Crystal; System; Functional; Remark; a_iso(¹⁷O) [MHz]; ¹⁷O dipolar hyperfine coupling T (A∥ = a_iso + 2T) [MHz]; Local spin population from Voronoi analysis [electrons]; s-projected spin magnetization within the atom's PAW sphere [electrons]; Integrated p spin density inside the atomic PAW sphere [electrons]
ferroelectric orthorhombic HfO2; Sc_Hf-Si_Hf, charge -2, spin 1/2, about C1 symmetry, nucleus: O with 1 Si at 1.69 Å, 1 Sc at 2.13 Å and 1 Hf at 2.17 Å, 1.69 Å from the atom with the most spin; HSE06 hybrid DFT; the electron may be partly the host's own; -47.4; -8.72; 0.053; 0.005; 0.037